DFT results

At the DFT-r2SCAN level, Rh2GeP [Pmc21] shows a reflectance (450 nm) of 48 %, a reflectance (550 nm) of 50 %, a reflectance (633 nm) of 47 % and a reflectance (650 nm) of 47 %.
According to r2SCAN+rVV10, SnSbTe4 [C2/m] has a reflectance (450 nm) of 64 %, a reflectance (550 nm) of 63 %, a reflectance (633 nm) of 63 % and a reflectance (650 nm) of 63 %.
According to DFT-r2SCAN, MgPd2As [Cmcm] has a reflectance (450 nm) of 44 %, a reflectance (550 nm) of 49 %, a reflectance (633 nm) of 55 % and a reflectance (650 nm) of 56 %.
At the DFT-r2SCAN level, HfMnPt6 [P4/mmm] shows a reflectance (450 nm) of 59 %, a reflectance (550 nm) of 60 %, a reflectance (633 nm) of 57 % and a reflectance (650 nm) of 57 %.
At the DFT-r2SCAN level, Ti4Cu2O [Fd-3m] shows a reflectance (450 nm) of 54 %, a reflectance (550 nm) of 51 %, a reflectance (633 nm) of 51 % and a reflectance (650 nm) of 51 %.
According to DFT-r2SCAN, Na2ZnF5 [Immm] has a reflectance (450 nm) of 10 %, a reflectance (550 nm) of 3 %, a reflectance (633 nm) of 8 % and a reflectance (650 nm) of 10 %.
At the DFT-r2SCAN level, Cr2GeS4 [Fd-3m] shows a reflectance (450 nm) of 32 %, a reflectance (550 nm) of 32 %, a reflectance (633 nm) of 29 % and a reflectance (650 nm) of 30 %.
At the DFT-r2SCAN level, CaMg7 [P-6m2] shows a reflectance (450 nm) of 84 %, a reflectance (550 nm) of 89 %, a reflectance (633 nm) of 90 % and a reflectance (650 nm) of 90 %.
At the DFT-r2SCAN level, Mg5GaSn4 [P4/mmm] shows a reflectance (450 nm) of 75 %, a reflectance (550 nm) of 72 %, a reflectance (633 nm) of 77 % and a reflectance (650 nm) of 78 %.
According to DFT-r2SCAN, Ce3Ru4Al12 [P6_3/mmc] has a reflectance (450 nm) of 47 %, a reflectance (550 nm) of 50 %, a reflectance (633 nm) of 50 % and a reflectance (650 nm) of 51 %.
At the DFT-r2SCAN level, Co2Rh3 [C2/m] shows a reflectance (450 nm) of 68 %, a reflectance (550 nm) of 73 %, a reflectance (633 nm) of 75 % and a reflectance (650 nm) of 75 %.
According to DFT-r2SCAN, Y6InP2Se3 [C2/m] has a reflectance (450 nm) of 28 %, a reflectance (550 nm) of 27 %, a reflectance (633 nm) of 32 % and a reflectance (650 nm) of 34 %.